Computed values

Q: What does ωB97X-V give for the gas-phase ligand-exchange TS for MoI4 + Si2H6 → MoHI3 + SiH3SiH2I (triplet path)?
A: The Mo···I separation in the bond undergoing cleavage is 2.84 Å, the Mo-I Mayer bond order (breaking bond) is 0.74, the Si···H separation in the bond undergoing cleavage is 1.66 Å, the Si-H Mayer bond order (breaking bond) is 0.46, the incipient Mo–H bond distance is 1.79 Å and the MBO of the forming Mo–H bond is 0.44.

Task: estimate the ωB97X-D3(BJ) result for the gas-phase protolysis MoH2Cp2 + HI → MoHCp2I + H2.
Answer: length of the new molybdenum–iodine bond in the first reaction product 2.78 Å, Mayer bond index for the Mo-I bond formed in the first product 0.86, Hirshfeld atomic charge of molybdenum in product 1 0.39 e, r(H-H) for the newly formed bond in product 2 0.76 Å and MBO(H–H) for the new bond in product 2 1.00